Computed values

an O vacancy near the interface of SiO2 on Si0.75Ge0.25(001) strained to Si, 0.7 Å into the amorphous SiO2 from interface 2, at a site bonded to 2 Si by HSE06 (remark: one site in one model; one charge is only metastable; this method missed its lab check) -> vertical level above valence band of Si0.75Ge0.25 (charge +2 to +1) 0.17 eV, relaxation energy after the vertical transition (charge +2 to +1) 0.41 eV, mass-weighted displacement ΔQ between the charge states (+2/+1) 2.9 amu^½ Å